First-principles data

Q: What does r2SCAN+U+rVV10 give for Cs2LiMnCl6 (C2/m)?
A: The average Cs Bader charge is 0.88 e, the average Li Bader charge is 0.91 e, the average Mn Bader charge is 1.60 e and the average Cl Bader charge is -0.71 e.

Q: What does DFT (r2SCAN) give for SrAg₄As₂ (strontium silver arsenide) (R3̄m, #166)?
A: The average Sr Bader charge is 1.44 e, the average Ag Bader charge is 0.05 e and the average As Bader charge is -0.82 e.

Q: What does r2SCAN+rVV10 give for InOF (Pmmn)?
A: The average In Bader charge is 2.05 e, the average O Bader charge is -1.29 e and the average F Bader charge is -0.77 e.

Q: What does DFT (r2SCAN) give for CuMg₂GaS₄ (copper magnesium gallium sulfide) (I4̄2m, #121)?
A: The average Cu Bader charge is 0.53 e, the average Mg Bader charge is 1.67 e, the average Ga Bader charge is 1.32 e and the average S Bader charge is -1.30 e.

Q: What does DFT (r2SCAN) give for Rb₂MgH₃F (Immm, #71)?
A: The average Rb Bader charge is 0.80 e, the average Mg Bader charge is 1.70 e, the average H Bader charge is -0.79 e and the average F Bader charge is -0.93 e.

Q: What does DFT (r2SCAN) give for intermetallic PtAu₂Zn (P4mm, #99)?
A: The average Pt Bader charge is -0.41 e, the average Au Bader charge is -0.13 e and the average Zn Bader charge is 0.67 e.

Q: What does r2SCAN+rVV10 give for strontium nitride iodide (P6₃/mmc, #194)?
A: The average Sr Bader charge is 1.42 e, the average N Bader charge is -2.01 e and the average I Bader charge is -0.82 e.

Task: estimate the DFT (r2SCAN) result for Cu5AgAl2 (Pbam).
Answer: average Cu Bader charge -0.44 e, average Ag Bader charge -0.75 e and average Al Bader charge 1.48 e

Q: What does DFT (r2SCAN) give for PaSi2 (P6/mmm)?
A: The average Pa Bader charge is 1.54 e and the average Si Bader charge is -0.77 e.

Q: What does r2SCAN+rVV10 give for K₃Mn₂USe₆ (potassium manganese uranium selenide) (C2/m, #12)?
A: The average K Bader charge is 0.79 e, the average Mn Bader charge is 1.21 e, the average U Bader charge is 2.03 e and the average Se Bader charge is -1.13 e.

Q: What does DFT (r2SCAN) give for CaPd9In2 (P4/mmm)?
A: The average Ca Bader charge is 1.33 e, the average Pd Bader charge is -0.34 e and the average In Bader charge is 0.86 e.

Task: estimate the r2SCAN+rVV10 result for C15H12CdN4O4 (P-1).
Answer: average Cd Bader charge 1.36 e, average C Bader charge 0.50 e, average O Bader charge -1.26 e, average N Bader charge -1.32 e and average H Bader charge 0.12 e

Task: estimate the DFT (r2SCAN) result for CaRhB4 (Cmmm).
Answer: average Ca Bader charge 1.39 e, average Rh Bader charge -0.06 e and average B Bader charge -0.33 e

Task: estimate the DFT (r2SCAN) result for intermetallic Hf₅TaRh₄ (P4/mmm, #123).
Answer: average Hf Bader charge 1.43 e, average Ta Bader charge -0.74 e and average Rh Bader charge -1.61 e

Task: estimate the DFT (r2SCAN) result for intermetallic Pt₇Zn₁₂ (Pbam, #55).
Answer: average Pt Bader charge -0.89 e and average Zn Bader charge 0.52 e

Task: estimate the DFT (r2SCAN) result for LaMgSn (Pnma).
Answer: average La Bader charge 1.22 e, average Mg Bader charge 1.35 e and average Sn Bader charge -2.57 e